Computed values

At the r2SCAN meta-GGA level, Sr2PtAuGa4 (Amm2) shows an imaginary part of the interband dielectric function at 0.5 eV of 49, an imaginary part of the interband dielectric function at 0.75 eV of 45, an imaginary part of the interband dielectric function at 1 eV of 28, an imaginary part of the interband dielectric function at 1.25 eV of 22, an imaginary part of the interband dielectric function at 1.5 eV of 24 and an imaginary part of the interband dielectric function at 2 eV of 13.
According to r2SCAN meta-GGA, tetragonal P<sub>2</sub>Ru<sub>2</sub>Tb (I4/mmm) has an imaginary part of the interband dielectric function at 3 eV of 12 and an imaginary part of the interband dielectric function at 5 eV of 11.
At the r2SCAN meta-GGA level, CaNi2Sb (R-3m) shows an imaginary part of the interband dielectric function at 3 eV of 6.6 and an imaginary part of the interband dielectric function at 5 eV of 5.7.
According to r2SCAN+rVV10, monoclinic S<sub>4</sub>SbTi (P2/m) has an imaginary part of the interband dielectric function at 3 eV of 4.6 and an imaginary part of the interband dielectric function at 5 eV of 11.
According to r2SCAN meta-GGA, tetragonal La<sub>2</sub>MgSn<sub>8</sub> (P4/mmm) has an imaginary part of the interband dielectric function at 0.5 eV of 125, an imaginary part of the interband dielectric function at 0.75 eV of 73, an imaginary part of the interband dielectric function at 1 eV of 47, an imaginary part of the interband dielectric function at 1.25 eV of 37, an imaginary part of the interband dielectric function at 1.5 eV of 31 and an imaginary part of the interband dielectric function at 2 eV of 18.
According to r2SCAN meta-GGA, cubic AgLaPtY (F-43m) has an imaginary part of the interband dielectric function at 3 eV of 6.3 and an imaginary part of the interband dielectric function at 5 eV of 9.8.
According to r2SCAN+rVV10, orthorhombic AgGe<sub>3</sub>Te<sub>4</sub> (Imm2) has an imaginary part of the interband dielectric function at 3 eV of 17 and an imaginary part of the interband dielectric function at 5 eV of 3.7.
At the r2SCAN meta-GGA level, rhombohedral Ag<sub>7</sub>Al<sub>2</sub>Sr<sub>3</sub> (R-3m) shows an imaginary part of the interband dielectric function at 3 eV of 3.3 and an imaginary part of the interband dielectric function at 5 eV of 4.3.
According to r2SCAN meta-GGA, NaYbSe2 (R-3m) has an imaginary part of the interband dielectric function at 0.5 eV of 5.8, an imaginary part of the interband dielectric function at 0.75 eV of 6.5, an imaginary part of the interband dielectric function at 1 eV of 4.4, an imaginary part of the interband dielectric function at 1.25 eV of 1.9, an imaginary part of the interband dielectric function at 1.5 eV of 3.2 and an imaginary part of the interband dielectric function at 2 eV of 0.73.
According to r2SCAN meta-GGA, hexagonal Ga<sub>3</sub>Hf<sub>3</sub>Mo<sub>2</sub> (P6<sub>3</sub>/mcm) has an imaginary part of the interband dielectric function at 0.5 eV of 47, an imaginary part of the interband dielectric function at 0.75 eV of 31, an imaginary part of the interband dielectric function at 1 eV of 28, an imaginary part of the interband dielectric function at 1.25 eV of 31, an imaginary part of the interband dielectric function at 1.5 eV of 33 and an imaginary part of the interband dielectric function at 2 eV of 24.
According to r2SCAN meta-GGA, orthorhombic Nb<sub>3</sub>Pt<sub>3</sub>Rh<sub>2</sub> (Pmmm) has an imaginary part of the interband dielectric function at 3 eV of 24 and an imaginary part of the interband dielectric function at 5 eV of 11.
At the r2SCAN meta-GGA level, monoclinic Cu<sub>2</sub>Ni<sub>4</sub>Zn<sub>3</sub> (C2/m) shows an imaginary part of the interband dielectric function at 3 eV of 12 and an imaginary part of the interband dielectric function at 5 eV of 7.9.
According to r2SCAN meta-GGA, monoclinic Au<sub>3</sub>In<sub>2</sub>Pd<sub>2</sub> (C2/m) has an imaginary part of the interband dielectric function at 3 eV of 9.7 and an imaginary part of the interband dielectric function at 5 eV of 5.6.
At the r2SCAN meta-GGA level, Y2ZrPd3Al3 (Amm2) shows an imaginary part of the interband dielectric function at 0.5 eV of 35, an imaginary part of the interband dielectric function at 0.75 eV of 23, an imaginary part of the interband dielectric function at 1 eV of 26, an imaginary part of the interband dielectric function at 1.25 eV of 28, an imaginary part of the interband dielectric function at 1.5 eV of 23 and an imaginary part of the interband dielectric function at 2 eV of 21.
According to r2SCAN meta-GGA, CaMgCu10 (Pmmm) has an imaginary part of the interband dielectric function at 0.5 eV of 99, an imaginary part of the interband dielectric function at 0.75 eV of 33, an imaginary part of the interband dielectric function at 1 eV of 25, an imaginary part of the interband dielectric function at 1.25 eV of 27, an imaginary part of the interband dielectric function at 1.5 eV of 15 and an imaginary part of the interband dielectric function at 2 eV of 9.6.
According to r2SCAN meta-GGA, orthorhombic CuGa<sub>2</sub>SiSr (Imm2) has an imaginary part of the interband dielectric function at 3 eV of 18 and an imaginary part of the interband dielectric function at 5 eV of 7.8.
According to r2SCAN meta-GGA, Ca2Pd6As3 (P-62m) has an imaginary part of the interband dielectric function at 3 eV of 11 and an imaginary part of the interband dielectric function at 5 eV of 5.1.
According to r2SCAN meta-GGA, tetragonal Nb<sub>5</sub>Ta<sub>3</sub> (P4/mmm) has an imaginary part of the interband dielectric function at 0.5 eV of 17, an imaginary part of the interband dielectric function at 0.75 eV of 7.6, an imaginary part of the interband dielectric function at 1 eV of 7.5, an imaginary part of the interband dielectric function at 1.25 eV of 9.4, an imaginary part of the interband dielectric function at 1.5 eV of 10 and an imaginary part of the interband dielectric function at 2 eV of 12.
At the r2SCAN meta-GGA level, LaRhGa6 (P4/mmm) shows an imaginary part of the interband dielectric function at 0.5 eV of 82, an imaginary part of the interband dielectric function at 0.75 eV of 59, an imaginary part of the interband dielectric function at 1 eV of 37, an imaginary part of the interband dielectric function at 1.25 eV of 26, an imaginary part of the interband dielectric function at 1.5 eV of 21 and an imaginary part of the interband dielectric function at 2 eV of 20.
At the r2SCAN meta-GGA level, orthorhombic Mo<sub>5</sub>W<sub>3</sub> (Amm2) shows an imaginary part of the interband dielectric function at 0.5 eV of 26, an imaginary part of the interband dielectric function at 0.75 eV of 24, an imaginary part of the interband dielectric function at 1 eV of 21, an imaginary part of the interband dielectric function at 1.25 eV of 18, an imaginary part of the interband dielectric function at 1.5 eV of 20 and an imaginary part of the interband dielectric function at 2 eV of 30.
According to r2SCAN meta-GGA, Mg6PdZn (I4/mmm) has an imaginary part of the interband dielectric function at 3 eV of 4.6 and an imaginary part of the interband dielectric function at 5 eV of 2.0.
According to r2SCAN meta-GGA, La2MgPt2 (P4/mbm) has an imaginary part of the interband dielectric function at 3 eV of 13 and an imaginary part of the interband dielectric function at 5 eV of 7.7.
According to r2SCAN meta-GGA, tetragonal InTaZr<sub>2</sub> (P4/mmm) has an imaginary part of the interband dielectric function at 3 eV of 19 and an imaginary part of the interband dielectric function at 5 eV of 14.
At the r2SCAN meta-GGA level, Y5ZrN6 (C2/m) shows an imaginary part of the interband dielectric function at 3 eV of 4.9 and an imaginary part of the interband dielectric function at 5 eV of 3.5.